monoclinic HfO2 in P21/c, vacancy of O next to a vacancy of O, charge +1, spin 1/2, on the O site with 4 Hf at a mean 2.20 Å and the O site with 3 Hf at a mean 2.08 Å, about C1 symmetry, nucleus: Hf with 5 O at 2.02 to 2.16 Å, 4.06 Å from the atom with the most spin / PBEsol on HSE06 geometries (remark: hardly checked against measurements for such a metal; the orbital term is left out, and may be large; the isotropic part lacks core polarization) / ¹⁷⁷Hf Fermi contact hyperfine interaction 59.0 MHz / dipolar ¹⁷⁷Hf hyperfine coupling constant T (A∥ = a_iso + 2T) 6.95 MHz
ordered Hf0.5Zr0.5O2 in Pc, No. 7, O vacancy (V_O), polar orthorhombic phase, Hf and Zr in alternate (001) planes, charge -1, spin 1/2, on the O site with 2 Hf and 2 Zr at a mean 2.19 Å, about C1 symmetry, nucleus: Hf with 6 O at 2.05 to 2.21 Å, 3.26 Å from the atom with the most spin / DD-PBE0 on HSE06 geometries (remark: hardly checked against measurements for such a metal; the isotropic part lacks core polarization) / ¹⁷⁷Hf Fermi contact hyperfine interaction -7.48 MHz / dipolar ¹⁷⁷Hf hyperfine coupling constant T (A∥ = a_iso + 2T) 3.83 MHz